DFT results

When ceria (CeO2) (+1% axial strain in the [110] direction) is calculated with PBE+D3(BJ), the theoretical band-gap energy is 1.88 eV. When unstrained CeO2 (Fm-3m) is measured, the band gap is 3.2 eV (bulk).